Computed values

(11-20) EuGe2-type CaSi2 surface (space group P-3m1, trigonal), 9.7 Å film
functional: DFT (PBEsol)
surface energy: 0.88 J m⁻²

(110) chalcopyrite CdSnAs2 surface, 6.5 Å film
functional: PET-MAD-S 1.6+D3(BJ) (machine-learned potential)
surface energy: 0.72 J m⁻²

(100) SbSe3 surface (space group P4/mmm, tetragonal), 11.6 Å film
functional: r2SCAN meta-GGA
remark: doubtful: it includes the strain energy of another functional's geometry
surface energy: 0.07 J m⁻²

hcp Al (space group P63/mmc), (11-20) surface, 15.8 Å film
functional: PET-OMAD-S (machine-learned potential)
surface energy: 1.09 J m⁻²
experimental value: Al (fcc, Fm-3m): mean surface energy 1.169 J/m² (polycrystal, ultrasonic measurement)

(11-20) Ga3AsSb2 surface (space group P3m1, trigonal), 6.4 Å film
functional: PET-MAD-S 1.6 (machine-learned potential)
surface energy: 0.59 J m⁻²

(10-10) Ni2Ge surface (space group P63/mmc, hexagonal), 10.3 Å film
functional: PET-OMat-S (machine-learned potential)
surface energy: 1.60 J m⁻²

(101) CuAl2-type Zr2Ni surface, 4.0 Å film
functional: DFT-LDA
remark: doubtful: it includes the strain energy of another functional's geometry
surface energy: 2.04 J m⁻²

(10-10) Pb3SeTe2 surface (space group P-3m1, trigonal), 3.9 Å film
functional: MACE-MPA-0 (machine-learned potential)
surface energy: 0.34 J m⁻²